DFT results

r2SCAN+rVV10 gives the hydroxylated monoclinic ZrO2(001) surface bearing 7.5 bridging OH/nm², after 3.7 OH/nm² were substituted by Br (periodic surface cell, 1.07 nm² in area) (remark: from a provisional projection) a mean Br-Zr ICOHP (added Br bonded to 1 Zr) of -3.06 eV and a mean Br-Zr bond order ICOBI (added Br bonded to 1 Zr) of 0.58.